RPBE run on Ta at the Σ9 (114)[1-10] symmetric tilt boundary in body-centred cubic W, solute coverage 1.17 atoms/nm² (remark: the same calculation in r2SCAN missed its lab check) finished: segregation energy at the most stable site, relative to the most stable site in bulk W (negative = bound) = -0.62 eV